Computed values

Task: estimate the LDA result for Mn2BiP2 in P6_3/mmc, #194 (remark: doubtful: it includes the strain energy of another functional's geometry).
Answer: ΔHf 0.14 eV atom⁻¹

Q: What does LDA give for In2Ga3AuSb6 in P3m1, #156?
A: The ΔHf is -0.03 eV atom⁻¹.

Task: estimate the revPBE result for Cr2HfZrN4 in P2/m (remark: doubtful: it includes the strain energy of another functional's geometry).
Answer: ΔHf -1.15 eV atom⁻¹

Task: estimate the BLYP result for ordered Mg0.5Zn0.5O in P3m1, #156 (remark: without LO-TO splitting).
Answer: highest-frequency Γ mode without LO–TO splitting 509 cm^-1

Q: What does r2SCAN give for TaVO5 in P2_1/m, #11 (under uniaxial strain of -2% in the [100] direction) (remark: doubtful)?
A: The conduction-band effective mass is 4.00 m0.

Task: estimate the MACE-MPA-0+D3(BJ) (machine-learned potential) result for SC16 GaAs ((111) in-plane biaxial strain of +3%).
Answer: E_strain 13.07 meV/atom and mean in-plane stress (negative in compression) 3.159 GPa

Task: estimate the PBEsol result for CaZrAl8 in C2/m.
Answer: computed VBM–CBM gap 0.00 eV

Q: What does PBE0 give for KBiHf2O6 in P4/mmm, #123?
A: The computed Eg (direct) is 4.847 eV.